DFT results

Within r2SCAN, vacant Ga site near the interface of pseudomorphic In0.5Ga0.5As on InP(001) (8.1 Å into the In0.5Ga0.5As from interface 1, at a site bonded to 4 As) (remark: one site in one model; one charge is only metastable; the same calculation in HSE06 missed its lab check) is found to have a (-2/-3) charge transition level above the VBM of In0.5Ga0.5As of 0.38 eV. interstitial O near the interface of Al2O3 on cation-terminated In0.5Ga0.5As(001) (0.7 Å into the In0.5Ga0.5As from interface 2, the lower cation-terminated (001) face of In0.5Ga0.5As against Al2O3, bonded to 1 As + 1 In at charge +2, bonded to 1 Al + 1 Ga + 1 In at charge -2) was studied in HISS (remark: one site in one model; includes a wider rearrangement of the stack; the defect moves or rebonds away from this site; a charge may be bound only by the small cell; its depth differs with its charge; the same calculation in HSE06 missed its lab check), where its (0/-2) charge transition level above the VBM of In0.5Ga0.5As equals 0.75 eV.